HZO (HfZrO4) in Pc, monoclinic, Ti_Hf–Y_Hf complex, polar orthorhombic phase, Hf and Zr in alternate (001) planes, charge 0, spin 1/2, about C1 symmetry, nucleus: Ti with 7 O at 1.87 to 2.35 Å, part of the defect, 2.14 Å from the atom with the most spin by PBEsol on HSE06 geometries (remark: a lower, rearranged state exists) => net spin on the atom (in its Voronoi cell) -0.022 electrons
4H-silicon carbide, F_C–Sc_Si complex, lowest-energy structure taken separately for each charge by HSE (remark: not checked against measurements) => relaxation volume (charge +1, Fermi level at the valence band top) 11.3 Å³, relaxation volume (charge +1, Fermi level at the conduction band bottom) 11.6 Å³, slope of the formation energy with tensile biaxial strain in the (001) plane (charge +1, Fermi level at the valence band top) -324 meV/%, slope of the formation energy with tensile strain under uniaxial stress along [100] (charge +1, Fermi level at the valence band top, minimum over orientations) -141 meV/%, slope of the formation energy with tensile strain under uniaxial stress along [100] (charge +1, Fermi level at the valence band top, maximum over orientations) -103 meV/%
bare InP(110), Cl atom (bonded to In of the surface) of reacted SiCl4 (split into Cl3Si (on P) and Cl (on In)), coverage 0.68 per nm² by PBEsol ΔSCF on r²SCAN+rVV10 geometries (remark: its lab check passed, but had no case like this; other products may be lower) => core-level Cl 2p3/2 binding energy (from the vacuum level of the adsorbate-free surface, calibrated to one measured line) 202.59 eV
low-density non-crystalline InGaZnO4 (mass density 5.53 g/cm³), Ga atom (bonded to 4 O; 3.18 Å from the defect) at an O vacancy (charge +2; the missing O was bonded to 1 In, 1 Ga and 2 Zn; nearest metals Zn at 1.5 Å, Ga at 2.3 Å, In at 2.4 Å, Ga at 3.2 Å and Zn at 3.3 Å) by r²SCAN (remark: such values missed their lab check; a learned potential made the glass) => quadrupole coupling C_Q of ⁷¹Ga -12.9 MHz, field-gradient asymmetry η 0.73
monoclinic hafnium oxide in P21/c, monoclinic, Al_Hf–S_O complex, charge -1, on the O site with 4 Hf at 2.14 to 2.25 Å, atom: Hf with 6 O at 2.02 to 2.25 Å and 1 S at 2.48 Å, 2.5 Å from the defect by PBEsol ΔSCF on r²SCAN geometries (remark: such values missed their lab check, which had only other elements; the frozen core may make Hf's shifts 10 to 20% too large) => core-level Hf 4f binding-energy shift (relative to the perfect crystal) -0.58 eV
aluminum (Al) in Fm-3m, cubic, point defect Os_Al by r²SCAN (remark: not checked against measurements) => solution energy (against bulk Os) -1.32 eV
the reaction [CH3][N]1[Si]2[N]([CH3])[C]12[CH3]* → cyclo[C(CH3)N(CH3)SiN(CH3)]* on Ni/Si-terminated NiSi(010) (axes b < a < c) by r²SCAN+rVV10//rev-vdW-DF2 (remark: the same calculation in rev-vdW-DF2 missed its lab check; further bonds break past the saddle) => activation barrier from the adsorbed reactant 0.34 eV
amorphous indium gallium zinc oxide with an atomic ratio of In:Ga:Zn = 1:3:2, Zn atom (bonded to 4 O; 3.75 Å from the defect) at an O vacancy holding one H (charge +1; as H on metal; the missing O was bonded to 2 In and 1 Ga; nearest metals In at 1.9 Å, In at 2.1 Å, Ga at 2.8 Å, Zn at 3.3 Å and Ga at 3.4 Å) by r²SCAN (remark: not checked against measurements; a learned potential made the glass; without the cell's charged background, about 0.2 eV higher per unit of positive charge; with the core hole its sign may differ) => initial-state Zn 1s binding-energy shift (relative to its element's mean in the defect-free film) 0.20 eV, initial-state Zn 1s binding-energy shift (relative to the same atom without the defect) 0.18 eV